Within r2SCAN+rVV10, SrGeSe2 (Pmc21) is found to have an rms atomic displacement of strontium per Cartesian direction at 0 K of 0.044 angstrom, an rms atomic displacement of germanium per Cartesian direction at 0 K of 0.047 angstrom and an rms atomic displacement of selenium per Cartesian direction at 0 K of 0.045 angstrom.
Within r2SCAN with spin–orbit coupling, CoSiY₂ (Amm2, #38) is found to have an orbital magnetic moment of silicon with spins along c of 0.001 Bohr magnetons and an orbital moment per Si atom (M ∥ a) of 0.003 Bohr magnetons.
Interstitial H in Cd3ZnO4 (Pmn21) (in the growth that favours it most) was studied in r2SCAN with HSE06 band edges, where its E_form (EF at midgap) equals -0.44 eV.
Within r2SCAN+rVV10, the interface between Zn (0001) and SiO₂ (0001) (quartz type) is found to have an interfacial spacing d of 3.33 angstrom.
Within DFT-r2SCAN, an oxygen vacancy complexed with hydrogen in an interstitial position in rhombohedral AlLaO₃ (R3̄c, #167) is found to have a metastable (2+/3+) triple donor level above the valence band of 2.68 eV.
Co2NiAl3 (P4/mmm) was studied in r2SCAN with spin–orbit coupling, where its orbital moment per Co atom (M ∥ a) equals 0.027 Bohr magnetons and its orbital magnetic moment of cobalt with spins along c equals 0.027 Bohr magnetons.
CrMnS₄ (P2/m, #10) was studied in r2SCAN with spin–orbit coupling, where its Mn orbital magnetic moment (spin quantization axis along b) equals 0.003 Bohr magnetons, its Cr orbital magnetic moment (spin quantization axis along b) equals -0.019 Bohr magnetons, its orbital contribution to the Mn magnetic moment with spins oriented along [1 0 −0.12] equals 0.002 Bohr magnetons and its orbital contribution to the Cr magnetic moment with spins oriented along [1 0 −0.12] equals -0.017 Bohr magnetons.
A tantalum interstitial in M'-type LuO₄Ta (growth conditions most conducive to defect formation) was studied in r2SCAN with HSE06 band edges, where its E_form (EF at midgap) equals 1.12 eV.
Cr₄CsSe₈V (P1̄, #2) was studied in DFT-r2SCAN, where its average Bader charge of Cs equals 0.81 e, its average Bader charge of Cr equals 1.25 e, its average Bader charge of V equals 1.43 e and its average Bader charge of Se equals -0.91 e.
Within DFT-r2SCAN, MgIrSb (Pnma) is found to have an Ir NQCC (absolute value) of 349 MHz and a highest ν_NQR(Ir) of 181 MHz.
Ba7Bi(BO3)6 (R-3) was studied in DFT-r2SCAN, where its computed VBM–CBM gap equals 0.40 eV.
LaN₅Si₃ (P2₁2₁2₁, #19) was studied in DFT-r2SCAN, where its polaron-renormalized electron effective mass equals 7.9 m_0.
Within r2SCAN with spin–orbit coupling, CoHf₂P₂ (P6₃/mmc, #194) is found to have a MCA constant of 0.29 MJ/m³ and a magneto-crystalline anisotropy energy E_MCA of 0.14 meV per magnetic atom.
Within DFT-r2SCAN, the 193Ir Mössbauer effect in HfIrY (Pnma, #62) is found to have a ΔEQ(Ir) of 4.74 mm/s, an Ir-site Vzz of 29.6 ×10²¹ V/m² and an iridium electric field gradient (EFG) asymmetry parameter of 0.49.
PSnSr₄ (P4/mmm, #123) was studied in DFT-r2SCAN, where its ħω_p equals 1.06 eV, its root-mean-square Fermi velocity equals 2.88 ×10⁵ m/s, its ρ·λ equals 130 ×10⁻¹⁶ Ω m², its ħω_p,min equals 1.01 eV, its largest principal value of ωp equals 1.08 eV and its ρλ product along the best axis equals 125 ×10⁻¹⁶ Ω m².
rhombohedral Bi₂Te₂S (0001) covered by hexagonal Si₃N₄ (101̄0) was studied in r2SCAN+rVV10 with HSE06 band edges (remark: this method missed its lab check), where its ΔEc (Si₃N₄ relative to Bi₂Te₂S) equals 4.46 eV.